First-principles data

vdW-DF gives Ni substituting for Pd (4-fold site) in BaPd2P2 [Cmme] (1 in 12) (remark: doubtful: it includes the strain energy of another functional's geometry) a substitutional energy of 0.35 eV.
DFT-r2SCAN predicts that neutral interstitial As (As_i) in Sc3AsS2 [No. 71] (30-site supercell) has an average DOS within approximately ±0.4 eV of the Fermi level of 0.408 states/eV per atom.
DFT (LDA) predicts that a neutral Nb-site vacancy (VNb) in MnCrNb2 [No. 123] (32-site supercell) has an average DOS within approximately ±0.4 eV of the Fermi level of 1.038 states/eV per atom.
TM gives La12Pd25PtZn8 [Pm-3m] an average DOS within approximately ±0.4 eV of the Fermi level of 0.398 states/eV per atom.
DFT-HSE06 predicts that AlV3Nb2 [No. 166] has a theoretical Eg of 0.00 eV.
DFT-PBEsol gives S substituting for P (site 2 of 3) in In7P3As3Sb [Imm2] (1 in 6) a theoretical HOMO-LUMO energy gap ΔEHL of 0.000 eV.
DD-RSH-CAM gives cotunnite-type CaH2 [Pnma] a theoretical Eg of 4.87 eV.
HSE06+D3(BJ) predicts that Ta2Te3 [No. 12] (remark: doubtful: it includes the strain energy of another functional's geometry) has a formation energy of -0.43 eV atom⁻¹.
DFT-HSE06 gives the (110) surface of TaNbSi [Fmmm] (6.6 Å film) an E_vac − EF of 4.02 eV.
r²SCAN+SOC predicts that the (10-10) surface of Zr3RuZn2 [P-3m1] (12.0 Å film) (remark: doubtful: it includes the strain energy of another functional's geometry) has a specific surface energy of 1.78 J m-2.
PBEsol+DMFT predicts that a (11-20) slab of Co2Ir [No. 187] (3.9-Å-thick slab) (remark: not the ground state) has a maximum dynamically screened moment of a d shell in the paramagnetic state of 1.439 μ_B, a max. d-shell μ_inst of 1.818 μ_B and a m*/m_band of 3.508.
DFT-PBEsol predicts that Al2MgTe4 [No. 5] has a directionally averaged hole effective mass (harmonic mean) of 0.374 mₑ.
PET-MAD-S 1.6 (machine-learned potential) gives Si-site Al (AlSi) (site 5 of 7) in GeSi15 [No. 146] (on 1 of 30 sublattice sites) a substitutional energy of 0.35 eV.
DFT-PBEsol gives Ni3IrSe8 [No. 164] (remark: doubtful: it includes the strain energy of another functional's geometry) a formation energy of -0.29 eV atom⁻¹.
DFT-HSE06 gives a neutral In-site vacancy (VIn) (next to 4 Sb) in Al2In3AsSb4 [No. 5] (pure-element reservoirs, 30-atom supercell) (remark: doubtful: it includes the strain energy of another functional's geometry) an E_f of 3.40 eV.
DFT (LDA) gives trithallium phosphate (Tl3PO4) [No. 173] a theoretical widest DOS gap near the Fermi level EF of 2.471 eV and a theoretical HOMO-LUMO energy gap ΔEHL of 2.471 eV.
HISS predicts that a (11-20) slab of NbYN2 [No. 194] (7.9-Å-thick slab) (remark: doubtful: it includes the strain energy of another functional's geometry) has a specific surface energy of 2.51 J m-2.
PET-OMat-S (machine-learned potential) gives Ag3Y2LaMg3 [No. 38] an aggregate shear-wave velocity VS of 1.346 km/s and a θD from elastic constants of 156.2 K.
DFT-r2SCAN predicts that InPt5 [No. 12] has an average DOS within approximately ±0.4 eV of the Fermi level of 0.846 states/eV per atom.
DFT-HSE06 predicts that Pt2PdTi3Ge2Si [No. 38] (remark: doubtful: the average over energy may be far from the value at the Fermi level itself, and can even change the other way) has an average DOS within approximately ±0.4 eV of the Fermi level of 0.398 states/eV per atom.
DFT-r2SCAN predicts that Ba substituting for Cs in Cs2MoF6 [P-3m1] (1 in 6) has a total magnetic moment per cell of 7 μ_B.
DFT (LDA) gives Pb substituting for Te (site 1 of 5) in Ga7Te10 [R32] (1 in 20) a theoretical widest DOS gap near the Fermi level EF of 0.429 eV and a theoretical HOMO-LUMO energy gap ΔEHL of 0.260 eV.
DFT-r2SCAN predicts that GaPt2Ti3 [No. 123] has an average DOS within approximately ±0.4 eV of the Fermi level of 0.881 states/eV per atom.
PET-OMAD-S (machine-learned potential) gives Ti substituting for Hf in HfTe3 [P21/m] (1 in 8) (remark: doubtful: it includes the strain energy of another functional's geometry) a substitutional energy of 0.53 eV.